Computed values

HfZrSe3S, two-dimensional crystal by PET-MAD-S 1.6+D3(BJ) (machine-learned potential) => mixing energy relative to isostructural HfZrS4 and HfZrSe4 sheets 2.074 meV per atom